Simulation summary

CaAcSi₂ [Pmmn, No. 59] / r2SCAN (remark: the magnetic order is undecided) / largest local moment: 0.15 Bohr magnetons / saturation magnetisation μ_0M_s: 0.06 T / magnitude of the spin polarisation P at the Fermi energy: 13 %
half-Heusler titanium nickel tin / r2SCAN+rVV10 / density ρ: 7.33 g/cm³ / formation energy with respect to competing phases: -134 meV per atom / cohesive energy per atom: 5.03 eV per atom; vs experiment: density = 7.14 g/cm³ (AgAsMg type, powder, X-ray density)